{"formula": "clean Si(100)-p(2×2) (buckled dimers) + 13.5 F/nm²", "case": "one impact of a neutral 25 eV He atom, incident along the normal, aimed at a point 0.1 Å from the highest Si atom, on a line that passes 1.30 Å from F 0.8 Å above the top and 1.50 Å from F 0.6 Å above the top, slab at 0 K", "xc": "PBEsol molecular dynamics", "remark": "not checked against measurements; the pseudopotentials make the closest collision's repulsion too low; one trajectory, not a mean", "kinetic energy Ek of He after scattering from the surface [eV]": 16.35, "percentage of initial kinetic energy retained by the reflected helium [%]": 65.4}
{"formula": "Fd-3m diamond containing 5.5×10²¹ cm⁻³ of substitutional Si (3.12% of all C sites)", "case": "periodic array of neutral dopants, at the undoped r2SCAN lattice, no spin-orbit coupling", "xc": "TASK on r2SCAN geometries", "remark": "not checked against measurements", "free-carrier-to-dopant ratio n_free/N_dop (carriers in host bands)": 0.00}
{"formula": "gas-phase dissociative electron attachment e⁻ + PtCl2(tmeda) → PtCl(tmeda)⁻ (rearranged) + Cl", "case": "tmeda: tetramethylethylenediamine", "xc": "PBE0-D3(BJ)//ωB97X-D3(BJ)", "remark": "not checked against measurements", "thermodynamic threshold energy at 0 K [eV]": 3.06}
{"formula": "CuBe", "sg": "No. 221", "case": "in shear on (110) along [1-11], other stresses relaxed", "xc": "DFT (r2SCAN)", "remark": "not checked against measurements; the structure may change to another form before the highest stress", "shear strain (engineering) at peak stress [%]": 26.2}
{"formula": "SiCl4 on the N(CH3)2-modified NbSi2(10-12) slab (silicon termination, initial N(CH3)2 surface density 3.3 per nm²)", "case": "1.53 nm² cell", "xc": "r2SCAN+rVV10//rev-vdW-DF2", "remark": "the same calculation in rev-vdW-DF2 missed its lab check on clean surfaces; the search may have missed a lower arrangement of the layer", "adsorption energy, with more negative values meaning stronger binding [eV]": -0.49, "change in adsorbate binding energy from the clean surface (positive = weakened, negative = strengthened) [eV]": -0.08}
{"formula": "amorphous In-Ga-Zn oxide (In:Ga:Zn = 2:1:2)", "case": "Zn atom (bonded to 5 O at 2.01 to 2.40 Å), defect-free, quenched sample 5", "xc": "r2SCAN with semicore states", "remark": "such values missed their lab check; a learned potential made the glass", "electric quadrupole interaction constant C_Q(⁶⁷Zn) [MHz]": 18.0}
{"formula": "H interstitial in amorphous In-Si-O (In:Si = 14:1)", "case": "charge -1, with H bonded to In at 1.96 Å, In at 1.98 Å, In at 2.23 Å, and 2.66 Å from the nearest O", "xc": "DFT (r2SCAN)", "remark": "a learned potential made the glass; this method's wavenumbers just missed their lab check", "frequency of the highest harmonic H mode [cm-1]": 1280, "net charge on H by Bader partitioning [e]": -0.49}
{"formula": "boron atom adsorbed on the (110) surface of tungsten", "case": "1.8 B atoms/nm², most stable site", "xc": "rev-vdW-DF2", "max. host atom displacement [Å]": 0.12, "host deformation energy [eV]": 0.24}
{"formula": "reaction Zr(MeCp)2* → Zr(cyclo[C(CH2)CHCHCHCH])(MeCp)* + H* on Al-terminated D023-ZrAl3(110)", "xc": "optB88-vdW//rev-vdW-DF2", "remark": "the same calculation in rev-vdW-DF2 missed its lab check", "forward activation barrier from the adsorbed reactant [eV]": 1.28}
{"formula": "solution-phase reaction SiF3(Ge(GeH3)3) + H2O2 → SiF3(OGe(GeH3)3) + H2O (solvent: water)", "case": "undissociated molecules at 1 mol/L in pure water, no explicit solvent", "xc": "LC-ωPBE-D3(BJ)/SMD//B3LYP-D4", "remark": "checked against only a few measurements", "reaction free energy at 25 °C [kJ mol⁻¹]": -440.9}
{"formula": "scandium trialuminide (Al3Sc)", "sg": "No. 221", "case": "L12 structure, in compression along [111], other stresses relaxed", "xc": "DFT (r2SCAN)", "remark": "not checked against measurements; in r2SCAN an instability sets in before the peak", "ideal compressive strength σc (first local maximum in true stress) [GPa]": 44.6, "compressive ε_eng at σ_peak [%]": 19, "σ_ideal/E": 0.223}
{"formula": "splitting of the B–O bond of B(OH)2-OSi(OH)3 (a molecular model of borosilicate glass) on reaction with HF in water", "case": "no further explicit waters, etchant at 1 mol/L, associative path", "xc": "DLPNO-CCSD(T)/CBS//B3LYP-D4 plus ωB97M-V/SMD solvation", "remark": "this method missed its lab check", "ΔGRC relative to isolated reactants (T = 25 °C) [kJ mol⁻¹]": 10.9, "relative free energy ΔG of the adduct IM1 at 25 °C (separated reactants taken as zero) [kJ mol⁻¹]": 80.3, "ΔG of TS2 vs. separated reactants (H transfer, 25 °C) [kJ mol⁻¹]": 92.1, "Gibbs energy ΔG of the 2nd intermediate (addition complex) relative to the infinitely separated reactants at 25 °C [kJ mol⁻¹]": 9.2, "ΔG(TS3, B–O cleavage + H transfer) vs. separated reactants at 25 °C [kJ mol⁻¹]": 111.4, "G_rel of the product complex (25 °C, reference: infinitely separated reactants) [kJ mol⁻¹]": -4.6}
{"formula": "wz-ZnS with a cation-site Cd concentration of 50%", "case": "stress-free, one quasi-random Zn24Cd24S48 cell", "xc": "DFT (LDA)", "remark": "not checked against measurements", "piezoelectric coupling coefficient kt^2 [%]": 1.1}
{"formula": "monoclinic zirconia", "sg": "No. 14", "case": "O-site Se, on the O site with 3 Zr neighbours at a mean 2.09 Å, net spin 0 μB at charge +8 and 1 μB at charge +7", "xc": "HISS", "remark": "it has rearranged away from the named sites; one charge is never the lowest (negative U); an unsure charge correction; such values missed their lab check", "E_rel (q = +8, from the q = +7 geometry) [eV]": 2.32, "E_rel (q = +7, from the q = +8 geometry) [eV]": 2.30}
{"formula": "reaction Al(CH3)3* → Al(CH3)2* + CH3* on Al-terminated γ-TiAl(110) precovered with 17.5 F per nm²", "case": "1.37 nm² cell", "xc": "harmonic transition-state theory on optB88-vdW//rev-vdW-DF2", "remark": "the same calculation in rev-vdW-DF2 missed its lab check on clean surfaces' barriers; the surface itself rearranges; the layer rearranges into a lower form than its reference; the layer has a lower arrangement that the search missed; the barrier may be too high, as the path starts above the reactants' lowest state; the search may have missed a lower arrangement of the layer; may include a further rebuilding of the surface", "log10 of the backward rate constant in site⁻¹ s⁻¹ at 300 °C and unit coverages": -5.1}
{"formula": "CdI2-type hafnium disulfide", "case": "interstitial Fe atom", "xc": "hybrid DFT (HSE06)", "remark": "a lower state may be missing; this method missed its lab check on levels", "zero-phonon transition energy for hole capture by the q = +1 defect [eV]": 1.47, "reorganization energy for hole capture by the q = +1 defect [eV]": 0.33, "mean phonon energy ħω for hole capture at q = +1 [meV]": 30, "lower limit on the Huang–Rhys factor for hole capture by a center of charge +1": 11.1, "classical barrier height Eb for nonradiative h⁺ capture at q = +1 [eV]": 0.98, "free-to-bound emission peak (radiative hole capture, initial q = +1) [eV]": 1.14}
{"formula": "amorphous In-Ga-Zn-O (In:Ga:Zn = 2:1:3)", "case": "O atom (bonded to 3 In; 3.21 Å from the defect) at an O vacancy (charge 0; the missing O was bonded to 2 In and 2 Zn; nearest metals In at 1.6 Å, Zn at 1.8 Å, In at 2.3 Å, Zn at 2.5 Å and Zn at 3.4 Å)", "xc": "DFT (r2SCAN)", "remark": "not checked against measurements; a learned potential made the glass; with the core hole its sign may differ", "initial-state O 1s core-level binding energy shift relative to the O average in the defect-free film [eV]": -0.46, "initial-state O 1s core-level shift (CLS) from the same atom's binding energy in the pristine structure [eV]": -0.27}
{"formula": "H-terminated Ge(100)-(2×1) (one H per dimer atom)", "case": "band of the N-C stretch of CH3 bonded to N (mixed with the C-C stretch of CH3 bonded to C; rock of CH3 bonded to C; one mode per cell) at the reacting site after the step Ge-H* + Hf(NEtMe)4 → Ge-NEtMe* + HfH(NEtMe)3, 1.3 nm² cell", "xc": "r2SCAN+rVV10", "remark": "not checked against measurements; the product may have lower forms", "absolute IR intensity A per cell (E-field perpendicular to the surface) [km/mol]": 10}
{"formula": "oxygen vacancy near the GeO2/Ge(111) interface", "case": "0.6 Å into the amorphous GeO2 from interface 1, at a site bonded to 2 Ge", "xc": "hybrid DFT (HSE06)", "remark": "one site in one model; not converged with the cell's size; this method missed its lab check", "effective U for charge state +1 [eV]": -0.93}
{"formula": "RuF4–F bond-breaking step RuF5* → RuF4* + F* on Al-terminated RuAl(100) with 5.6 CH3 nm⁻² preadsorbed", "case": "1.07 nm² cell", "xc": "harmonic transition-state theory on RPBE//rev-vdW-DF2", "remark": "the layer rearranges into a higher form than its reference, and a lower one may exist", "log10 of the forward rate coefficient in s⁻¹ at 200 °C": 7.8, "log10 of the forward rate coefficient in s⁻¹ at 300 °C": 8.8, "log10 of the forward rate coefficient in s⁻¹ at 400 °C": 9.4, "log10 of the backward rate constant in site⁻¹ s⁻¹ at 300 °C and unit coverages": -4.7}
{"formula": "gaseous Nb(SiMe3)F4", "case": "name: tetrafluoro(trimethylsilyl)niobium", "xc": "G0W0@ωB97X-D3(BJ)//ωB97X-D3(BJ)", "remark": "not checked against measurements", "electron binding energy of occupied level 19, numbered downward from the highest with degenerate levels taken together [eV]": 22.4, "electron binding energy of occupied level 20, numbered downward from the highest with degenerate levels taken together [eV]": 23.3, "electron binding energy of occupied level 21, numbered downward from the highest with degenerate levels taken together [eV]": 35.2, "electron binding energy of occupied level 22, numbered downward from the highest with degenerate levels taken together [eV]": 36.2}
{"formula": "oxygen atom transfer TS, Mo(CH2CHCHCH2)2 + N2O → MoO(CH2CHCHCH2)2 + N2, in the gas phase", "case": "triplet path", "xc": "ωB97X-D3(BJ)", "interatomic distance R(N-O) of the cleaving bond [Å]": 1.54, "N–O Mayer BO (bond being broken)": 0.60, "r_Mo–O (forming bond) [Å]": 2.08, "Mayer bond order (MBO) of the Mo–O bond being formed": 0.70}
{"formula": "boron-doped amorphous silica (4 B per 15 Si, Si30B8O72 supercell)", "case": "reaction B-O + H2 → B-H + H-O of one molecule with one B-O bond, at one 1.36 Å bond picked as typical, with the attacked B bonded to 3 O, and the leaving O to 1 B and 1 Si at an angle of 149° to the bond", "xc": "r2SCAN on r2SCAN+rVV10 geometries", "remark": "the same calculation in r2SCAN+rVV10 missed its lab check on reaction energies; the glass is a bond-switching model", "energy of reaction from the separated gas molecule and glass, negative when energetically favored [eV]": 1.07}
{"formula": "ferroelectric orthorhombic hafnium oxide", "case": "Hf-site Ta, charge -1, spin 1, about C1 symmetry, nucleus: O with 2 Hf at 2.01 to 2.07 Å and 1 Ta at 2.18 Å, 2.18 Å from the atom with the most spin", "xc": "hybrid DFT (HSE06)", "remark": "the electron may be partly the host's own", "¹⁷O HFC principal value Aii (lowest in magnitude) [MHz]": 0.61, "intermediate-magnitude principal value of the ¹⁷O hyperfine tensor [MHz]": -1.61, "¹⁷O principal hyperfine coupling constant (largest in magnitude) [MHz]": 3.82, "core contribution to the ¹⁷O Fermi contact term [MHz]": 0.67}